DFT results

crystal	system	functional	remark	lg(k<sub>f</sub>/s⁻¹), ZPE-corrected, at 125 °C	lg(k<sub>f</sub>/s⁻¹), ZPE-corrected, at 400 °C
oxygen vacancy near the HfO<sub>2</sub>/Si(001) interface	6.5 Å into the amorphous HfO2 from interface 1, the upper (001) face of Si against HfO2, total charge +1, reaction: H in the O vacancy → the vacancy + H on a nearby anion	r²SCAN + transition-state theory with a kT/h prefactor	one path at one site in one model; not checked against measurements	-17.3	-4.8